formula & symmetry & system & method & calculated largest spacing between adjacent energy levels near the Fermi level [eV] & calculated highest occupied to lowest unoccupied eigenvalue gap [eV] \\
\hline
triclinic Sr$_{2}$SbSnAs & #2 & neutral Sb vacancy (VSb), supercell size: 30 atoms & HSE06 & 0.319 & 0.000 \\